N2O adsorbed on Co(0001); optB88-vdW//rev-vdW-DF2 (remark: the same calculation in rev-vdW-DF2 missed its lab check on binding energies; some starts fell apart, so it may be short-lived); Gibbs adsorption energy within the harmonic approximation at 200 °C and 10 Pa: 0.34 eV; Gibbs adsorption energy within the harmonic approximation at 300 °C and 10 Pa: 0.58 eV; Gibbs adsorption energy within the harmonic approximation at 400 °C and 10 Pa: 0.83 eV